Calculated properties

ordered Ga0.5Al0.5As0.5Sb0.5 [#10] | DFT (LDA) (remark: doubtful: it includes the strain energy of another functional's geometry) | formation energy -0.04 eV per atom